DFT results

At the r2SCAN+rVV10 level, amorphous Al65Ta35 oxide (remark: a learned potential made the glass) shows a mass per unit volume of 5.257 g/cm^3, an E of 121 GPa, a mean cation coordination number of 4.95, a mean bond distance of 1.871 Å and a formation energy of -3.12 eV atom⁻¹.

At the r2SCAN+rVV10 level, glassy C86H8Si6 (density 2.314 g/cm³) (remark: a learned potential made the glass) shows an E of 253 GPa, a mean coordination number (MCN) of 3.22, a mean bond distance of 1.518 Å, a formation energy of 0.492 eV atom⁻¹ and a pressure of 0.53 GPa.

At the r2SCAN with HSE06's shift level, glassy Al2O3–Nb2O5 (71 mol% Al2O3, 29 mol% Nb2O5) (remark: a learned potential made the glass) shows a theoretical Eg (Tauc) of 4.28 eV and a real part of the refractive index at 633 nm of 1.905.

At the r2SCAN with HSE06's shift level, glassy In2O3-SnO2 (molar ratio 63.9:36.1) (remark: a learned potential made the glass) shows a real part of the refractive index at 633 nm of 2.137.

According to r2SCAN+rVV10, glassy Al0.51Si0.49O1.02N0.48 (remark: a learned potential made the glass) has a mass per unit volume of 2.947 g/cm^3, an E of 150 GPa, a mean cation coordination number of 4.19, a mean bond distance of 1.764 Å and a formation energy of -2.39 eV atom⁻¹.

At the r²SCAN level, glassy Hf0.64Al0.36O0.78N0.69 (remark: a learned potential made the glass) shows a static dielectric constant of 19.4.

According to r²SCAN, amorphous Hf17W9Te74 oxide (remark: a learned potential made the glass) has a static dielectric constant of 20.3.

At the r2SCAN with HSE06's shift level, glassy Ge50As18Se32 (at.%) (remark: a learned potential made the glass; this method failed a lab check: Tauc gap, between like materials) shows a theoretical Eg (Tauc) of 0.618 eV.

At the r2SCAN with HSE06's shift level, glassy HfO2–TiO2–SrO (70 mol% HfO2, 24 mol% TiO2, 6 mol% SrO) (remark: a learned potential made the glass) shows a theoretical Eg (Tauc) of 4.47 eV and a real part of the refractive index at 633 nm of 2.151.

At the r²SCAN level, glassy Al2O3–SiO2–B2O3–MgO (23.8 mol% Al2O3, 47.6 mol% SiO2, 12.2 mol% B2O3, 16.3 mol% MgO) (remark: a learned potential made the glass) shows a static dielectric constant of 5.84.

According to r2SCAN with HSE06's shift, glassy Al2O3–La2O3–TiO2 (70.4 mol% Al2O3, 14.8 mol% La2O3, 14.8 mol% TiO2) (remark: a learned potential made the glass) has a theoretical Eg (Tauc) of 4.51 eV and a real part of the refractive index at 633 nm of 1.811.

According to r2SCAN+rVV10, glassy B2O3–MgO–ZrO2 (53.8 mol% B2O3, 33.8 mol% MgO, 12.3 mol% ZrO2) (remark: a learned potential made the glass) has a mass per unit volume of 2.550 g/cm^3, an E of 62.4 GPa, a mean cation coordination number of 3.81, a mean bond distance of 1.675 Å and a formation energy of -2.72 eV atom⁻¹.

According to r2SCAN with HSE06's shift, amorphous Si66N34 at 2.338 g/cm³ (remark: a learned potential made the glass; this method failed a lab check: refractive index) has a real part of the refractive index at 633 nm of 3.126.

According to r²SCAN, glassy Hf0.65Zr0.26La0.09O0.92N0.69 (remark: a learned potential made the glass) has a static dielectric constant of 28.6.

According to r2SCAN with HSE06's shift, glassy Ta2O5–WO3–GeO2–TiO2 (31.6 mol% Ta2O5, 34.2 mol% WO3, 22.4 mol% GeO2, 11.8 mol% TiO2) (remark: a learned potential made the glass) has a theoretical Eg (Tauc) of 4.22 eV and a real part of the refractive index at 633 nm of 1.964.

According to r2SCAN+rVV10, glassy B49C51 (at.%, density 2.808 g/cm³) (remark: a learned potential made the glass) has an E of 448 GPa, a mean coordination number (MCN) of 4.31, a mean bond distance of 1.622 Å, a formation energy of 0.414 eV atom⁻¹ and a pressure of 13 GPa.